Simulation summary

| Formula | Symmetry | System | Theory | Result |
|---|---|---|---|---|
| WS2 | - | sheet, -1.5% biaxial strain in its plane | PET-OMAD-S (machine-learned potential) | lowest Γ-point phonon frequency excluding acoustic modes (imaginary reported as negative) 280.6 1/cm |
| Zn2SSe | P3m1 | -1.2% biaxial strain in the (0001) plane | HSE06@PBE | calculated Eg 2.6 eV |
| PbBr2 | - | sheet, +4.8% biaxial strain in its plane | DFT-PBEsol | energy relative to the unstrained structure 13.94 meV atom⁻¹; mean in-plane 2D stress (positive = tensile) 0.818 N/m |
| HgMgAg2As2S6 | P1 | -0.75% [100] uniaxial strain | mBJ | direction-averaged hole mass mh (harmonic mean) 1.316 m₀ |